First-principles data

| Crystal | Space group | Case | Method | Remark | Effective mass of electrons [m₀] |
|---|---|---|---|---|---|
| magnesium orthosilicate | Fd-3m, cubic | - | DFT-PBEsol | - | 0.38 |
| InAlSn2O6 | R3, rhombohedral | -1% biaxial strain in the (0001) plane | DFT (LDA) | - | 1.58 |
| ordered W0.75Mo0.25O3 | Amm2, orthorhombic | -1.2% uniaxial strain along [010] | DFT-r2SCAN | - | 0.27 |
| BST50 | P4/mmm, tetragonal | +1.5% biaxial strain in the (001) plane | DFT (LDA) | - | 0.55 |
| BiSbTe3 | - | 2D sheet, -3% biaxial strain in its plane | PBE+D3(BJ) | doubtful | 0.12 |
| ordered Sc0.5In0.5N | P-3m1, trigonal | - | DFT-PBE | - | 0.40 |
| Pb2HfTiO6 | P4/mmm, tetragonal | at 9 GPa | DFT-r2SCAN | doubtful | 0.77 |
| Na3SrYSe4 | P-43m, cubic | - | DFT-PBE | - | 0.35 |